Computed values

Within HSE06 on r²SCAN geometries, a Ga atom (bonded to 3 O and 1 H; to 4 O without the defect; 1.78 Å from the defect) at an O vacancy holding one H (charge +1; as H on metal; the missing O was bonded to 2 Ga and 2 Zn; nearest metals Ga at 1.8 Å, Ga at 1.9 Å, Zn at 2.6 Å, Zn at 3.3 Å and Zn at 3.6 Å) in InGaZnO₄ (amorphous, low density, 5.24 g/cm³) (remark: such values missed their lab check; a learned potential made the glass) is found to have a ⁷¹Ga quadrupolar coupling constant C_Q of 30.0 MHz.